InCu3O2 [R-3m, no. 166] (at 2.5 GPa) was studied in DFT (PBEsol), where its lowest zone-center optical phonon frequency (negative if imaginary) equals 71.95 cm-1. Within DFT (PBEsol), TiSi [Cmmm, no. 65] is found to have a lowest zone-center optical phonon frequency (negative if imaginary) of 151.9 cm-1. anti-NiAs-type NbN was studied in DFT (PBE), where its lowest zone-center optical phonon frequency (negative if imaginary) equals 172.8 cm-1. Within DFT (PBEsol), rock-salt PbSe [Fm-3m, no. 225] (+1% biaxial strain in the (001) plane) is found to have a lowest zone-center optical phonon frequency (negative if imaginary) of 49.21 cm-1. Within PET-OMat-S (machine-learned potential), CuCo2 [P-3m1, no. 164] is found to have a lowest zone-center optical phonon frequency (negative if imaginary) of 103.6 cm-1. ZrSn3Te8 [R-3m, no. 166] was studied in PET-OMat-S (machine-learned potential), where its lowest zone-center optical phonon frequency (negative if imaginary) equals 13.96 cm-1. Within DFT (PBEsol), an ultrathin sheet of BiSbI6 is found to have a lowest zone-center optical phonon frequency (negative if imaginary) of 26.25 cm-1. YAu2Tl [Fm-3m, no. 225] was studied in DFT (PBEsol), where its lowest zone-center optical phonon frequency (negative if imaginary) equals 69.56 cm-1. ordered Ga0.25Al0.75N [P-43m, no. 215] was studied in PET-OMat-S (machine-learned potential), where its lowest zone-center optical phonon frequency (negative if imaginary) equals 240.2 cm-1. Within PET-MAD-S 1.6 (machine-learned potential), an ultrathin sheet of As2S3 (-1% uniaxial strain in its plane, at right angles to a shortest lattice vector) (remark: doubtful: it relaxed to a cell whose proportions differ from the given one's by over 8%) is found to have a lowest zone-center optical phonon frequency (negative if imaginary) of 31.00 cm-1. NaBiS2 [R-3m, no. 166] was studied in DFT (PBE), where its lowest zone-center optical phonon frequency (negative if imaginary) equals 91.53 cm-1. Within rev-vdW-DF2, YSn3 [Fm-3m] is found to have a lowest zone-center optical phonon frequency (negative if imaginary) of 71.93 cm-1.